IrO₂ (iridium oxide) (P4₂/mnm), solute Sn atoms, element-rich limits at μi = μi(pure element) or where a vacancy formation energy reaches zero, other compounds neglected | PBEsol on r2SCAN geometries (remark: not checked against measurements) | equilibrium activation energy of diffusion as an interstitial, from its most stable site (Ir-rich) 7.38 eV | equilibrium activation energy of diffusion as an interstitial, from its most stable site (O-rich) 10.03 eV
NiSi₂ (nickel disilicide) (Fm-3m), solute Cr atoms, element-rich limits at μi = μi(pure element) or where a vacancy formation energy reaches zero, other compounds neglected | optB86b-vdW on r2SCAN geometries (remark: not checked against measurements) | equilibrium activation energy of diffusion as an interstitial, from its most stable site (Ni-rich) 4.55 eV | equilibrium activation energy of diffusion as an interstitial, from its most stable site (Si-rich) 4.81 eV
TaN (tantalum nitride) (P-62m), solute Ni atoms, element-rich limits at μi = μi(pure element) or where a vacancy formation energy reaches zero, other compounds neglected | PBEsol on r2SCAN geometries (remark: not checked against measurements; may not be converged with the cell's size; this route is in doubt) | equilibrium activation energy of diffusion as an interstitial, from its most stable site (Ta-rich) 3.74 eV | equilibrium activation energy of diffusion as an interstitial, from its most stable site (N-rich) 6.43 eV
WC (tungsten carbide) (P-6m2), solute Sn atoms, element-rich limits at μi = μi(pure element) or where a vacancy formation energy reaches zero, other compounds neglected | RPBE on r2SCAN geometries (remark: not checked against measurements) | equilibrium activation energy of diffusion as an interstitial, from its most stable site (W-rich) 10.33 eV | equilibrium activation energy of diffusion as an interstitial, from its most stable site (C-rich) 10.73 eV
NbN (niobium nitride) (P-6m2), solute Li atoms, element-rich limits at μi = μi(pure element) or where a vacancy formation energy reaches zero, other compounds neglected | RPBE on r2SCAN geometries (remark: not checked against measurements) | equilibrium activation energy of diffusion as an interstitial, from its most stable site (Nb-rich) 5.45 eV | equilibrium activation energy of diffusion as an interstitial, from its most stable site (N-rich) 7.36 eV
ZrN (zirconium nitride) (Fm-3m), solute Ge atoms, element-rich limits at μi = μi(pure element) or where a vacancy formation energy reaches zero, other compounds neglected | RPBE on r2SCAN geometries (remark: not checked against measurements) | equilibrium activation energy of diffusion as an interstitial, from its most stable site (Zr-rich) 8.03 eV | equilibrium activation energy of diffusion as an interstitial, from its most stable site (N-rich) 8.14 eV
RuSi (ruthenium monosilicide) (Pm-3m), solute Ni atoms, element-rich limits at μi = μi(pure element) or where a vacancy formation energy reaches zero, other compounds neglected | PBEsol on r2SCAN geometries (remark: not checked against measurements) | equilibrium activation energy of diffusion as an interstitial, from its most stable site (Ru-rich) 5.75 eV | equilibrium activation energy of diffusion as an interstitial, from its most stable site (Si-rich) 6.00 eV
HfB₂ (hafnium diboride) (P6/mmm), solute Na atoms, element-rich limits at μi = μi(pure element) or where a vacancy formation energy reaches zero, other compounds neglected | r2SCAN (remark: not checked against measurements; may not be converged with the cell's size; this route is in doubt) | equilibrium activation energy of diffusion as an interstitial, from its most stable site (Hf-rich) 9.50 eV | equilibrium activation energy of diffusion as an interstitial, from its most stable site (B-rich) 12.71 eV
MoC (molybdenum monocarbide) (P-6m2), solute Be atoms, element-rich limits at μi = μi(pure element) or where a vacancy formation energy reaches zero, other compounds neglected | r2SCAN (remark: not checked against measurements) | equilibrium activation energy of diffusion as an interstitial, from its most stable site (Mo-rich) 4.66 eV | equilibrium activation energy of diffusion as an interstitial, from its most stable site (C-rich) 4.66 eV
TiSi (titanium monosilicide) (Pnma), solute Li atoms, element-rich limits at μi = μi(pure element) or where a vacancy formation energy reaches zero, other compounds neglected | r2SCAN (remark: not checked against measurements) | equilibrium activation energy of diffusion as an interstitial, from its most stable site (Ti-rich) 3.85 eV | equilibrium activation energy of diffusion as an interstitial, from its most stable site (Si-rich) 3.90 eV
RhSi (rhodium silicide) (Pnma), solute Al atoms, element-rich limits at μi = μi(pure element) or where a vacancy formation energy reaches zero, other compounds neglected | RPBE on r2SCAN geometries (remark: not checked against measurements) | equilibrium activation energy of diffusion as an interstitial, from its most stable site (Rh-rich) 3.52 eV | equilibrium activation energy of diffusion as an interstitial, from its most stable site (Si-rich) 2.06 eV
Ta₄N₅ (I4/m), solute Zr atoms, element-rich limits at μi = μi(pure element) or where a vacancy formation energy reaches zero, other compounds neglected | RPBE on r2SCAN geometries (remark: not checked against measurements) | equilibrium activation energy of diffusion as an interstitial, from its most stable site (Ta-rich) 5.97 eV | equilibrium activation energy of diffusion as an interstitial, from its most stable site (N-rich) 7.74 eV
W (tungsten) (Pm-3n), solute Ir atoms | RPBE on r2SCAN geometries (remark: the same calculation in r2SCAN missed its lab check) | equilibrium activation energy of diffusion as an interstitial, from its most stable site 7.51 eV
Ta (P42/mnm), dissolved Ag | optB86b-vdW on r2SCAN geometries (remark: the same calculation in r2SCAN missed its lab check; this route is in doubt) | equilibrium activation energy of diffusion as an interstitial, from its most stable site 4.52 eV
TiB₂ (titanium diboride) (P6/mmm), solute In atoms, element-rich limits at μi = μi(pure element) or where a vacancy formation energy reaches zero, other compounds neglected | PBEsol on r2SCAN geometries (remark: not checked against measurements; may not be converged with the cell's size; this route is in doubt) | equilibrium activation energy of diffusion as an interstitial, from its most stable site (Ti-rich) 10.06 eV | equilibrium activation energy of diffusion as an interstitial, from its most stable site (B-rich) 13.40 eV
Ti2N (P42/mnm), dissolved Re, rich limits set by the pure elements or spontaneous vacancies, ignoring other compounds | RPBE on r2SCAN geometries (remark: not checked against measurements; a lower, disordered structure isn't counted; this route is in doubt) | equilibrium activation energy of diffusion as an interstitial, from its most stable site (Ti-rich) 4.30 eV | equilibrium activation energy of diffusion as an interstitial, from its most stable site (N-rich) 6.07 eV
W₂C (ditungsten carbide) (P-31m), solute Os atoms, element-rich limits at μi = μi(pure element) or where a vacancy formation energy reaches zero, other compounds neglected | RPBE on r2SCAN geometries (remark: not checked against measurements) | equilibrium activation energy of diffusion as an interstitial, from its most stable site (W-rich) 5.43 eV | equilibrium activation energy of diffusion as an interstitial, from its most stable site (C-rich) 5.48 eV